Ba5Sr2Au2 (P-3m1), (11-20) surface, 4.5 Å film | DFT-PBEsol | surface energy 0.44 J m-2